DFT results

Within rev-vdW-DF2, a tantalum atom occupying a platinum lattice site (Ta$_{Pt}$) in FeSi-type AlPt (1 out of 32) (remark: doubtful: it includes the strain energy of another functional's geometry) is found to have a substitution energy of 3.23 eV.